Calculated properties

crystal & space group & system & method & result \\
\hline
Mg$_{3}$BN$_{3}$ & No. 123 & +3% biaxial strain in the (001) plane & PBEsol & lowest zone-center optical phonon frequency (negative if imaginary) 145.4 cm-1 \\
FrCu$_{3}$S$_{2}$ & No. 164 & - & r²SCAN & lowest zone-center optical phonon frequency (negative if imaginary) 50.49 cm-1; mean electronic dielectric constant ε$_{∞}$ 4.721; directionally averaged long-wavelength refractive index 2.173 \\